{"compound": "O-vacancy defect near the interface of an amorphous Al₂O₃ film on amorphous InGaZn₄O₇", "system": "distance to interface 1 = 3.0 Å, in a-Al₂O₃, Al coordination number 3, EF − E_VBM(a-InGaZn₄O₇) = 0, μ from the O₂ molecule", "method": "DFT-r2SCAN", "remark": "one site in one model; the defect moves or rebonds away from this site; not converged with the cell's size; a lower structure may be missing; not checked against measurements", "formation energy, charge state +2 [eV]": 1.32}